Within PBE0-D3(BJ)//ωB97X-D3(BJ), the gas-phase dissociative electron attachment e⁻ + SiMe3(dmae) → SiMe2(dmae)⁻ + CH3 (dmae: 2-dimethylaminoethoxo) (remark: not checked against measurements) is found to have a 0 K thermochemical limit for the reaction of 2.96 eV.